Calculated properties

La4O4BrClI2 (I4mm, No. 107) by DFT (r2SCAN) (remark: doubtful: it relaxed to a cell whose proportions differ from the given one's by over 8%) => volume 24 Å³ per atom